First-principles data

cubic OsPdSb6 [Pn-3] by r²SCAN -> bulk modulus B0 95 GPa
Ru2Si3 [Pbcn], interstitial Al by a hydrogen-like model (on r2SCAN's band mass) (remark: a hydrogen-like estimate) -> donor transition level below the conduction band minimum 0.00 eV, trap depth of the deepest defect level, relative to the nearest band edge 0.04 eV
orthorhombic Y2Co3Ga9 [Cmcm] by r²SCAN -> shear modulus μ 76 GPa, Young's modulus 189 GPa
CsGeTaS5 [P-1] by HSE06 -> theoretical smallest direct band-gap energy Eg,dir 1.84 eV